First-principles data

WC run on orthorhombic ordered SrCaSi₀.₅Ge₀.₅ (Imma) finished: mean electron effective mass = 0.32 m_e
LDA+U run on trigonal ordered BaCd₀.₅Zn₀.₅OS (P3m1) finished: mean electron effective mass = 0.26 m_e
PBEsol+D3(BJ) run on rhombohedral ordered Cd₀.₄Zn₀.₆S₀.₂Se₀.₈ (R3m) finished: mean electron effective mass = 0.10 m_e
r2SCAN run on rhombohedral H₄MnAs₃NS₆ (R3), +2.25% (0001) biaxial strain, out-of-plane dimension fixed finished: mean electron effective mass = 1.17 m_e
MS2 run on tetragonal Cs₂HI (P4/mbm), +0.5% equibiaxial strain in (001) finished: mean electron effective mass = 0.70 m_e
mTASK run on orthorhombic YbCs₂BrCl₃ (Cmme) (remark: doubtful) finished: mean electron effective mass = 0.63 m_e
r2SCAN run on trigonal Cd₅MgS₃Te₃ (P3m1) finished: mean electron effective mass = 0.14 m_e
PBEsol+D3 run on Sn3S4Se2, sheet, +3% biaxial strain in its plane (remark: doubtful) finished: mean electron effective mass = 0.38 m_e
TASK run on LiCdInSe3 (Cm), +3% biaxial strain in the (010) plane, other dimensions held finished: mean electron effective mass = 0.26 m_e
mBEEF run on FrAgCu2S2 (C2/c), P-1 order (remark: doubtful) finished: mean electron effective mass = 0.52 m_e
LDA run on rhombohedral MgB₂GeO₆ (R-3) finished: mean electron effective mass = 1.03 m_e
r2SCAN run on CsHSb2MoO9 (P21/c) finished: mean electron effective mass = 3.99 m_e
r2SCAN+D3(BJ) run on monoclinic I₂Br (C2), uniaxial [100] strain of +0.5% finished: mean electron effective mass = 0.77 m_e
HSEsol run on cubic CO₂ (Pa-3), at 2 GPa finished: mean electron effective mass = 0.71 m_e
PBEsol run on monoclinic IrSbP (P2₁/c) finished: mean electron effective mass = 0.48 m_e
HSE06 run on rhombohedral ordered LiMg₀.₅Cd₀.₅N (R3m) finished: mean electron effective mass = 0.19 m_e